DFT results

Formula	Space group	System	Method	Result
ZnAl$_{2}$SnP$_{4}$	No. 121	lattice parameters set to ZnAl$_{2}$SnAs$_{4}$ values	HSE	calculated bandgap energy 1.95 eV
Mg$_{2}$TaN$_{3}$	No. 12	-	PET-OMAD-S (machine-learned potential)	heat of formation -1.25 eV atom⁻¹